DFT results

With r2SCAN+rVV10, we obtain for Hg<sub>4</sub>Pd [Im-3m] a formation energy of -0.12 eV/atom. With DFT-r2SCAN, we obtain for CCaLi<sub>2</sub> [Pmmn] a formation energy of 0.26 eV/atom.